Simulation summary

Compound  Symmetry  System  measured  Functional  Remark  Result
Ba₂RuPbS₆  P4/mmm, tetragonal  -  -  r2SCAN  -  density of states within about 0.2 eV of the Fermi energy 0.405 states/eV per atom; spin polarization near the Fermi level -50.20 %; maximum local spin moment 2.013 μ_B
Ti₃C₂N  Immm, orthorhombic  at 9 gigapascals  -  LDA  -  density of states within about 0.2 eV of the Fermi energy 0.262 states/eV per atom
ScTa₂Ga₄  I4/mmm, tetragonal  -  -  mBEEF  -  density of states within about 0.2 eV of the Fermi energy 0.369 states/eV per atom
WB  I4₁/amd, tetragonal  at the lattice parameters of MnB  -  HISS  -  density of states within about 0.2 eV of the Fermi energy 0.217 states/eV per atom
CrRh  Pmma, orthorhombic  -  -  HSE06  -  density of states within about 0.2 eV of the Fermi energy 0.695 states/eV per atom
TiZr2Se3Te2S  Cm  on the lattice of HfZr2Se3Te2S  -  r²SCAN+D3(BJ)  -  density of states within about 0.2 eV of the Fermi energy 0.188 states/eV per atom
Hf₃Zr₃GeSi₂  P-62m, hexagonal  at the lattice parameters of Hf₃Ti₃GeSi₂  -  r2SCAN  -  density of states within about 0.2 eV of the Fermi energy 0.650 states/eV per atom; isotropic shear modulus μ (Hill approximation) 90.42 GPa; VRH Young's modulus 237.3 GPa; elastic stiffness coefficient c11 326.6 GPa; elastic stiffness coefficient c12 158.4 GPa; elastic stiffness coefficient c13 165.7 GPa
ScAuAl  P-62m, hexagonal  -  -  HSE06  -  density of states within about 0.2 eV of the Fermi energy 0.198 states/eV per atom
Nb₆MnMg  Pm-3, cubic  -  -  LDA  doubtful  density of states within about 0.2 eV of the Fermi energy 0.767 states/eV per atom
TiC  P-6m2, hexagonal  at the lattice parameters of MoC  -  LDA  -  density of states within about 0.2 eV of the Fermi energy 0.221 states/eV per atom
alpha-MoB₂  -  -  MoB2 (phase not stated): Young's modulus 569 GPa  rev-vdW-DF2  -  density of states within about 0.2 eV of the Fermi energy 0.503 states/eV per atom; ⟨vF⟩ 6.422 10⁵ m/s; isotropic shear modulus μ (Hill approximation) 167.9 GPa; VRH Young's modulus 424.8 GPa; elastic stiffness coefficient c11 595.0 GPa; elastic stiffness coefficient c12 127.8 GPa
TiNi₂Pd  P4/mmm, tetragonal  -  -  r2SCAN  -  density of states within about 0.2 eV of the Fermi energy 0.463 states/eV per atom; ⟨vF⟩ 2.047 10⁵ m/s; isotropic shear modulus μ (Hill approximation) 99.31 GPa; VRH Young's modulus 256.7 GPa; elastic stiffness coefficient c11 306.8 GPa; elastic stiffness coefficient c12 148.8 GPa
ordered AlGaSe₁.₅Te₁.₅  P2/m, monoclinic  -  -  rev-vdW-DF2  -  density of states within about 0.2 eV of the Fermi energy 0.269 states/eV per atom
Pb₂CGe  R3m, rhombohedral  under uniaxial strain of +0.75% in the [0001] direction  -  r2SCAN  -  density of states within about 0.2 eV of the Fermi energy 0.232 states/eV per atom; ⟨vF⟩ 5.763 10⁵ m/s; strain energy 0.360 meV per atom; longitudinal stress in uniaxial tension (+) or compression (−) 0.708 GPa
Sc₃Cu₂Li  P4/mmm, tetragonal  -  -  PBEsol  -  density of states within about 0.2 eV of the Fermi energy 0.852 states/eV per atom; isotropic shear modulus μ (Hill approximation) 30.20 GPa; VRH Young's modulus 76.55 GPa; elastic stiffness coefficient c11 104.3 GPa; elastic stiffness coefficient c12 54.05 GPa; elastic stiffness coefficient c13 40.21 GPa
Ir₇Sb  Fm-3m, cubic  at the lattice parameters of Pt₇Sb  -  LDA  -  density of states within about 0.2 eV of the Fermi energy 0.853 states/eV per atom